DFT results

Task: estimate the r²SCAN result for the monoclinic SrCa₄Au₂(100) surface [P2₁/m, #11] (film thickness 7.6 Å).
Answer: mean nearest-neighbour distance 3.032 Å, slab thickness between the outermost nuclei 5.538 Å and shortest interatomic distance d_min 2.966 Å

Task: estimate the r²SCAN result for the cubic ZrCoNiSn(110) surface [F-43m, #216] (film thickness 4.4 Å).
Answer: mean nearest-neighbour distance 2.479 Å, slab thickness between the outermost nuclei 2.393 Å and shortest interatomic distance d_min 2.382 Å

Q: What does r2SCAN+D3(BJ) give for a sheet of LiZnCl3 [Cmc21] (1 layer)?
A: The mean nearest-neighbour distance is 2.290 Å, the vertical distance between the top and bottom atoms is 7.537 Å, the lattice parameter along the a axis is 3.653 Å and the b is 6.097 Å.

Q: What does r²SCAN give for the CsCl-type YAl(110) surface (film thickness 5.0 Å)?
A: The mean nearest-neighbour distance is 3.110 Å, the slab thickness between the outermost nuclei is 3.122 Å and the shortest interatomic distance d_min is 3.110 Å.

Q: What does HSE give for the tetragonal YSc₂N₃(100) surface [P4/nmm, #129] (film thickness 9.8 Å)?
A: The mean nearest-neighbour distance is 2.164 Å, the slab thickness between the outermost nuclei is 8.338 Å and the shortest interatomic distance d_min is 2.052 Å.

Task: estimate the GGA-PBEsol result for the orthorhombic Ru₂AgCu₃(010) surface [Amm2, #38] (film thickness 6.3 Å).
Answer: mean nearest-neighbour distance 2.420 Å, slab thickness between the outermost nuclei 5.455 Å and shortest interatomic distance d_min 2.258 Å

Task: estimate the r²SCAN result for the monoclinic CaIrB(100) surface [C2/m, #12] (film thickness 7.0 Å).
Answer: mean nearest-neighbour distance 2.310 Å, slab thickness between the outermost nuclei 5.516 Å and shortest interatomic distance d_min 1.964 Å

Task: estimate the HSE result for the (11-20) surface of Cd3HgTe4 [P3m1] (4.6 Å film).
Answer: mean nearest-neighbour distance 2.752 Å, slab thickness between the outermost nuclei 2.773 Å and shortest interatomic distance d_min 2.738 Å

Q: What does r²SCAN give for the tetragonal Pt₄Ni₅(100) surface [I4/mmm, #139] (film thickness 11.7 Å)?
A: The mean nearest-neighbour distance is 2.479 Å, the slab thickness between the outermost nuclei is 10.47 Å and the shortest interatomic distance d_min is 2.364 Å.

Task: estimate the r²SCAN result for the orthorhombic Ir₂Rh(001) surface [Immm, #71] (film thickness 12.1 Å).
Answer: mean nearest-neighbour distance 2.623 Å, slab thickness between the outermost nuclei 10.54 Å and shortest interatomic distance d_min 2.576 Å

Q: What does r²SCAN give for the (001) surface of CaLaSe2 [I41/amd] (8.9 Å film)?
A: The mean nearest-neighbour distance is 2.936 Å, the slab thickness between the outermost nuclei is 6.364 Å and the shortest interatomic distance d_min is 2.820 Å.

Task: estimate the GGA-PBEsol result for a (0001)-oriented slab of Au₃Sb₂ (thickness of about 8 Å, with substitution of the outermost Au by Ni).
Answer: mean nearest-neighbour distance 2.543 Å, vertical distance between the top and bottom atoms 5.712 Å and shortest interatomic distance between a substituted site and the remainder of the film 2.460 Å

Q: What does r²SCAN give for the (110) surface of LiLuNiGe [F-43m] (4.3 Å film)?
A: The mean nearest-neighbour distance is 2.418 Å, the slab thickness between the outermost nuclei is 3.161 Å and the shortest interatomic distance d_min is 2.290 Å.

Q: What does HSE give for the (001) surface of CaTiF6 [Fm-3m] (4.1 Å film)?
A: The mean nearest-neighbour distance is 1.910 Å, the slab thickness between the outermost nuclei is 3.592 Å and the shortest interatomic distance d_min is 1.796 Å.

Task: estimate the r²SCAN result for the (110) surface of Nb2VMo [F-43m] (4.5 Å film).
Answer: mean nearest-neighbour distance 2.506 Å, slab thickness between the outermost nuclei 2.377 Å and shortest interatomic distance d_min 2.409 Å

Task: estimate the r²SCAN result for the (11-20) surface of PtPd2Au [C2/m] (8.3 Å film).
Answer: mean nearest-neighbour distance 2.703 Å, slab thickness between the outermost nuclei 7.178 Å and shortest interatomic distance d_min 2.580 Å